{"formula": "CsPrHgSe3", "sg": "Cmcm", "xc": "r²SCAN+rVV10", "Pugh's ratio B/G": 1.59, "longitudinal speed of sound [km s⁻¹]": 2.80, "transverse sound velocity [km s⁻¹]": 1.64, "mean sound velocity vm [km s⁻¹]": 1.81, "Debye temperature [K]": 169, "minimum lattice thermal conductivity [W m⁻¹ K⁻¹]": 0.33}
{"formula": "orthorhombic W6MoCr", "sg": "#65", "xc": "DFT-r2SCAN", "remark": "metallic, and in good metals electrons carry most of the heat", "Pugh's ratio B/G": 1.99, "longitudinal speed of sound [km s⁻¹]": 5.44, "transverse sound velocity [km s⁻¹]": 2.98, "mean sound velocity vm [km s⁻¹]": 3.33, "Debye temperature [K]": 398, "minimum lattice thermal conductivity [W m⁻¹ K⁻¹]": 1.0}